[optB88-vdW] HfZn3 (space group Pm-3m): electronic DOS in a window of about ±0.2 eV centered on the Fermi energy = 0.635 states/eV per atom, average Fermi velocity = 4.635 10⁵ m/s, Hill-averaged shear modulus GH = 42.98 GPa, Hill-averaged Young's modulus = 113.2 GPa, elastic tensor component C11 = 130.8 GPa, elastic tensor component C12 = 88.70 GPa
[DFT (PBEsol)] rhombohedral La2Ge2Se (space group R-3m, #166), 6 GPa: electronic DOS in a window of about ±0.2 eV centered on the Fermi energy = 0.338 states/eV per atom
[DFT (PBEsol)] rhombohedral ordered InP0.25Sb0.75 (space group R3m, #160): bulk modulus B = 47 GPa
[MACE-MPA-0+D3(BJ) (machine-learned potential)] Hf3S4Se2 (space group P3m1): elastic tensor component C44 = 8.67 GPa, VRH Poisson's ratio = 0.238